Simulation summary

compound; symmetry; system; functional; remark; result
Rh4GeSb3; Pm; -; r²SCAN+rVV10; -; "shear modulus 69 GPa; Young's modulus 180 GPa"
HfV2O6; C2/m; (001) surface; r²SCAN+U; -; adsorption energy of H on an anion -0.22 eV
monoclinic lithium metavanadate; C2/c; -; derived from HSE06, and from the study of self-trapping (r²SCAN+rVV10, with the carrier's self-interaction removed), with any spin-orbit correction; -; computed band gap, with any spin-orbit shift, less the depth of the self-trapped hole's level 2.40 eV
CoNi7Si8; P-1; -; r²SCAN+rVV10; -; "elongation of the equilibrium shape 1.13; flatness of the equilibrium shape 1.04; mean surface energy of the equilibrium shape 2.25 J/m²; formation energy of a 5 nm particle -0.279 eV per atom; sphericity of the equilibrium shape 0.95"
B2 DyAl; -; (211) surface plane; r2SCAN; -; work function 3.18 eV
Ag2CdGeTe3Se; Cm; (010) surface plane; the study of adsorption in HSE06 (starting from r²SCAN+rVV10's structures); -; adsorption energy of CO by HSE06 -0.11 eV
Cu6Al5; Cmmm; -; r2SCAN; -; "shear modulus 58 GPa; Young's modulus 151 GPa"
Y3Si2; P4/mbm; (310) surface plane; r2SCAN; -; surface energy 1.26 J/m²
NbMo2Si6; I4/mmm; elements: Mo and Si; r2SCAN; -; energy of the cheapest swap of Mo and Si 4.96 eV
Ti2Ge; I4/mcm; -; r²SCAN+rVV10; -; "density 5.82 g/cm³; energy above competing phases 58 meV/atom; cohesive energy 5.26 eV/atom; states at Fermi level 0.43 per eV per atom"
HfZr3O; R3; -; r²SCAN+rVV10; -; volume 18.7 Å³ per atom
indium molybdate; Pbcn; (010) surface plane; r2SCAN; -; surface energy 0.60 J/m²
zincblende aluminum phosphide; -; Cu_Al defect; r²SCAN, against HSE06's band edges; -; "peak of the defect's emission 0.48 eV; defect's classical barrier to capture 0.35 eV"
Sc5TiN6; C2/m; -; r2SCAN; -; formation energy -2.15 eV per atom
MgAl2SiN4; I-42m; -; r²SCAN+U, scaled to measurement; -; energy of Mn²⁺'s emission from r2SCAN+U 2.12 eV
Ag2HgGeTe2S2; C2; interstitial Ni; the study of a defect (r²SCAN+rVV10, against HSE06's band edges); -; "defect's formation energy in mid-gap, under the growth that favours it 1.29 eV; interstitial's formation energy in mid-gap, from its element 0.71 eV"
SrMg4Ag; Pmma; (001) surface plane; RPBE; -; adsorption energy of H by RPBE -0.49 eV
ordered TiGe0.125Si0.875; P-1; P_i defect; r2SCAN; -; "binding energy of one added P atom -2.74 eV; volume that one added P atom takes up 16.6 Å³; change of the cell's net moment with one P atom added 0.00 μB"
RhRuO4; Cmmm; -; r2SCAN; -; "shear modulus 109 GPa; Young's modulus 288 GPa"
Ba2YMoO6; Fm-3m; V_O× defect, O-rich; r2SCAN; -; formation energy 5.62 eV
Ba3In4Bi4; Immm; (011) surface plane; r²SCAN+rVV10; -; work function 2.91 eV
Pr2PtZn; Fm-3m; -; r2SCAN; 4f levels left out; computed band gap 0.00 eV
CrAl6; Cmcm; -; r2SCAN; -; "largest atomic moment 1.67 μB; magnetisation 0.00 T; size of the spin polarisation at Fermi level 0.00 %; lead of parallel spins over the best other order -9 meV per magnetic atom"
MgMnTe2; Pna2_1; -; r²SCAN+rVV10; -; "shear modulus 12 GPa; Young's modulus 33 GPa"
CdGaPS; R3m; (01-15) surface plane; r2SCAN; may be polar; surface energy 0.85 J/m²
hafnium tritelluride; P2_1/m; -; RPA on RPBE's orbitals, for r²SCAN+D4's lowest face; -; surface energy by the RPA 0.16 J/m²
SrPbGeO4; P2_12_12_1; (120) surface plane; r2SCAN; -; surface energy 0.68 J/m²
CaGaP; P4/nmm; (111) surface; r2SCAN; -; work function 3.91 eV
LiPbInO4; Imma; -; r²SCAN+rVV10; -; volume 13.4 Å³ per atom
K2(NO2)(NO3); P-1; -; r2SCAN; -; formation energy -1.01 eV per atom
alpha-AgGaO2; R-3m; carriers: holes; HSE06 with spin-orbit coupling where it matters, at 300 K; -; density-of-states mass of the holes in HSE06 5.60 mₑ
Ti7W8; P4_2/mnm; -; revTPSS; -; volume 16.1 Å³ per atom